Computed values

orthorhombic LiSn$_{3}$O$_{4}$ in Cmmm, under 20 GPa pressure
functional: DFT (r2SCAN)
DOS within ~0.2 eV of E$_{F}$: 0.243 states/eV per atom

orthorhombic BaZrTe$_{6}$ in Amm2, -3% (001) biaxial strain
functional: DFT (r2SCAN)
DOS within ~0.2 eV of E$_{F}$: 0.279 states/eV per atom

rhombohedral SnGe in R$\bar{3}$m
functional: revTPSS
DOS within ~0.2 eV of E$_{F}$: 0.178 states/eV per atom
average Fermi velocity: 5.416 10⁵ m/s

hexagonal Co$_{4}$GeAs in P$\bar{6}$m2
functional: DFT-PBE
remark: doubtful
DOS within ~0.2 eV of E$_{F}$: 0.914 states/eV per atom

CoNiGeSi in Pmm2
functional: WC
DOS within ~0.2 eV of E$_{F}$: 0.524 states/eV per atom
average Fermi velocity: 3.266 10⁵ m/s

hexagonal Mg$_{2}$PtSi in P6$_{3}$/mmc
functional: DFT (LDA)
DOS within ~0.2 eV of E$_{F}$: 0.225 states/eV per atom

A15 Nb$_{3}$Ir
functional: DFT-PBEsol
DOS within ~0.2 eV of E$_{F}$: 0.683 states/eV per atom

orthorhombic Ta$_{2}$Ag in Cmmm, in the unit cell of Mo$_{2}$Ag
functional: DFT-PBEsol
DOS within ~0.2 eV of E$_{F}$: 0.802 states/eV per atom

LaPt5 in P6/mmm, +1.8% shear strain between [1-100] and [11-20]
functional: DFT-PBE
remark: doubtful
DOS within ~0.2 eV of E$_{F}$: 0.745 states/eV per atom

orthorhombic GeSiCSn in Pmm2, under 15 GPa pressure
functional: DFT-PBEsol
DOS within ~0.2 eV of E$_{F}$: 0.228 states/eV per atom
average Fermi velocity: 9.026 10⁵ m/s

hexagonal ZrMoS$_{4}$ in P$\bar{6}$m2, +1.6% [0001] uniaxial strain
functional: rSCAN
remark: doubtful
DOS within ~0.2 eV of E$_{F}$: 0.135 states/eV per atom

tetragonal PbZn$_{4}$Se$_{5}$ in I4/mmm
functional: vdW-DF
DOS within ~0.2 eV of E$_{F}$: 0.146 states/eV per atom

Mo2CoNiSi2 in R-3m, +1% biaxial strain in the (0001) plane
functional: DFT-PBEsol
DOS within ~0.2 eV of E$_{F}$: 0.631 states/eV per atom
ΔE vs. the undeformed cell: 2.061 meV/atom
direction-averaged in-plane stress σ$_{ip}$ (positive for tension): 2.767 GPa

VNbO4 in Cmmm
functional: DFT-PBE
DOS within ~0.2 eV of E$_{F}$: 0.560 states/eV per atom
spin polarization near the Fermi level: 84.44 %
largest single-site spin moment (m$_{max}$): 1.599 Bohr magnetons

orthorhombic HfTiN in Cmmm, -3% (100) biaxial strain
functional: optB88-vdW
DOS within ~0.2 eV of E$_{F}$: 0.446 states/eV per atom
ΔE vs. the undeformed cell: 38.83 meV/atom
direction-averaged in-plane stress σ$_{ip}$ (positive for tension): -15.99 GPa

monoclinic TiPdNi$_{2}$Si$_{4}$ in Pm, strained +5.4% in shear between [001] and [010]
functional: DFT-PBE
DOS within ~0.2 eV of E$_{F}$: 0.562 states/eV per atom

rhombohedral Li$_{4}$Ag$_{2}$ZnGe in R3m
functional: PBE+D3(BJ)
DOS within ~0.2 eV of E$_{F}$: 0.256 states/eV per atom

orthorhombic WP, +1% [100] uniaxial strain
functional: DFT (LDA)
DOS within ~0.2 eV of E$_{F}$: 0.437 states/eV per atom

hexagonal MnCo in P$\bar{6}$m2
functional: DFT-PBE
DOS within ~0.2 eV of E$_{F}$: 1.274 states/eV per atom
average Fermi velocity: 3.221 10⁵ m/s

TaNbAsP in Imm2
functional: DFT-PBE
DOS within ~0.2 eV of E$_{F}$: 0.143 states/eV per atom

monoclinic MnFeGaAs in P2$_{1}$, +0.75% (010) biaxial strain
functional: DFT (LDA)
DOS within ~0.2 eV of E$_{F}$: 0.658 states/eV per atom
spin polarization near the Fermi level: -60.21 %
largest single-site spin moment (m$_{max}$): 2.087 Bohr magnetons
ΔE vs. the undeformed cell: 1.368 meV/atom
direction-averaged in-plane stress σ$_{ip}$ (positive for tension): 2.178 GPa

bcc Mo
functional: DFT (r2SCAN)
DOS within ~0.2 eV of E$_{F}$: 0.568 states/eV per atom
average Fermi velocity: 8.331 10⁵ m/s
Hill-averaged shear modulus G$_{H}$: 128.5 GPa
Young's modulus E in the Hill approximation: 333.1 GPa
elastic stiffness constant C$_{11}$: 495.0 GPa
elastic stiffness constant C$_{12}$: 160.4 GPa
observed: shear modulus 122 GPa (298 K), Young's modulus 324 GPa (wire), C11 460 GPa (bcc, single crystal, 298 K), C12 179 GPa (single crystal)

hexagonal Pt$_{2}$Ge in P6$_{3}$/mmc
functional: DFT (LDA)
remark: doubtful: it relaxed to a cell whose proportions differ from the given one's by over 8%
DOS within ~0.2 eV of E$_{F}$: 0.690 states/eV per atom

1T-TiTe$_{2}$, +2% (0001) biaxial strain
functional: DFT (LDA)
DOS within ~0.2 eV of E$_{F}$: 0.488 states/eV per atom
average Fermi velocity: 4.111 10⁵ m/s
ΔE vs. the undeformed cell: 6.816 meV/atom
direction-averaged in-plane stress σ$_{ip}$ (positive for tension): 2.152 GPa

CaY6Au in P-6m2
functional: DFT (r2SCAN)
DOS within ~0.2 eV of E$_{F}$: 1.736 states/eV per atom

orthorhombic Co$_{7}$Ni in Pmm2, -0.75% (001) biaxial strain
functional: DFT-PBEsol
DOS within ~0.2 eV of E$_{F}$: 0.803 states/eV per atom
spin polarization near the Fermi level: -59.55 %
largest single-site spin moment (m$_{max}$): 1.579 Bohr magnetons
ΔE vs. the undeformed cell: 1.664 meV/atom
direction-averaged in-plane stress σ$_{ip}$ (positive for tension): -3.438 GPa

trigonal PdPt$_{2}$ in P$\bar{3}$m1
functional: revPBE
DOS within ~0.2 eV of E$_{F}$: 1.925 states/eV per atom
average Fermi velocity: 3.276 10⁵ m/s

D03 Fe$_{3}$Ga in Fm$\bar{3}$m
functional: DFT (r2SCAN)
DOS within ~0.2 eV of E$_{F}$: 0.933 states/eV per atom
average Fermi velocity: 2.974 10⁵ m/s
spin polarization near the Fermi level: -63.94 %
largest single-site spin moment (m$_{max}$): 2.557 Bohr magnetons
observed: ordered moment 2.18 μB (for Fe, 298 K, site D)

orthorhombic Pd$_{2}$SnSi in Pmn2$_{1}$
functional: rev-vdW-DF2
DOS within ~0.2 eV of E$_{F}$: 0.269 states/eV per atom

tetragonal SmNiFeSn$_{2}$ in I$\bar{4}$m2
functional: DFT-PBEsol
DOS within ~0.2 eV of E$_{F}$: 2.592 states/eV per atom
spin polarization near the Fermi level: 60.91 %
largest single-site spin moment (m$_{max}$): 5.436 Bohr magnetons

trigonal MoIr in P$\bar{3}$m1
functional: PW91
DOS within ~0.2 eV of E$_{F}$: 0.948 states/eV per atom

Zr$_{2}$TaTiSe$_{8}$, ultrathin sheet
functional: GFN1-xTB (tight binding)
DOS within ~0.2 eV of E$_{F}$: 0.800 states/eV per atom